compound; space group; case; theory; remark; result
Sc₄SiAsS₂; P2/m; -; HISS; -; density of states within about 0.4 eV of the Fermi level 0.206 states/eV per atom
CuCd2InS4; I-42m; (100) surface, 14.1 Å film; r²SCAN; -; theoretical band gap 0.93 eV
Zr₄AlGe₇; C2; neutral V_{Al}, supercell of 48 atoms; r²SCAN; -; density of states within about 0.4 eV of the Fermi level 0.279 states/eV per atom
La2YIn3Te6; C2/m; (010) surface, 6.7 Å film; LDA; doubtful: the gap is so narrow that the bands may be crossed or inverted; theoretical band gap 0.05 eV
Ta₅Rh; Cmmm; (010) surface, 13.6 Å thick layer; PBEsol; -; density of states within about 0.2 eV of the Fermi level 0.964 states/eV per atom
BaNCOI; Pnma; (001) surface, 5.9 Å film; HSE06; -; ionization potential 7.12 eV
La4Cs4Se3STe4; R3m; -; PET-OMAD-S (machine-learned potential); -; "elastic constant C44 17.52 GPa; highest zone-centre vibration of the computed cell 189.3 cm⁻¹; energy of mixing from LaCsSeTe and LaCsSTe in the R3m structure 0.357 meV/atom; Poisson's ratio (Hill average) 0.297; longitudinal speed of sound in a polycrystal 2.978 km/s; transverse speed of sound in a polycrystal 1.600 km/s"
rhombohedral Sb₂Te₃; R3̄m; Cr_{Sb}, 1 in every 14 substituted; PBEsol+SOC; -; "net spin moment of the cell 2.995 μB; largest spin moment on one atom 3.021 μB; largest orbital moment on one atom, in size 0.032 μB"
Sc₂InAlN₄; P4mm; (110) surface, 11.1 Å thick layer; MS-PBEl; -; ionization potential 3.76 eV
KMgSbBr2Cl4; C2; -; HSE06; -; "density 2.809 g/cm³; mean distance to the nearest neighbour 2.645 Å; lattice constant a 6.938 Å; lattice constant b 11.74 Å; lattice constant c 7.082 Å; β of the conventional cell 93.55 °"
Y₃ScAg₂; P4/mmm; (110) surface, 5.0 Å thick layer; r²SCAN; -; density of states within about 0.2 eV of the Fermi level 1.166 states/eV per atom
Ge₂O₃; R3̄; two-dimensional crystal, layer count 1; HSE06; -; ionization potential 6.63 eV
AgCu8Se6; R-3; I substituting for Se, 1 in 12; vdW-DF2; doubtful: it includes the strain energy of another functional's geometry; substitution energy -0.56 eV
MgAg₄Al₂; R3̄m; (0001) surface, 6.9 Å thick layer; PET-OMat-S (machine-learned potential); -; surface energy 0.65 J/m²
HT-TiPtGe; Pnma; (001) surface, 7.5 Å thick layer; PBEsol; -; theoretical band gap 0.00 eV
Mg₂MnPd₃; P3̄m1; (101̄0) surface, 7.6 Å thick layer; PBEsol+DMFT; not the ground state; "largest lasting moment of a d shell in the paramagnet 3.925 μB; largest instantaneous moment of a d shell 3.974 μB"